DFT results

LDA run on CoAg (P-6m2) finished: magnetic moment per atom = 0.84 μB per atom
TASK run on shandite Co3Sn2S2, +1% equibiaxial strain in (0001) finished: magnetic moment per atom = 0.49 μB per atom [measured: unstrained Co3Sn2S2 (shandite, R-3m): saturation moment per atom 0.13 μB]
PBEsol run on CoSe (P63/mmc), on the lattice of CrSe finished: magnetic moment per atom = 0.45 μB per atom
PBEsol run on TiV2NbO8 (Pm), +3% uniaxial strain along [001] finished: magnetic moment per atom = 0.22 μB per atom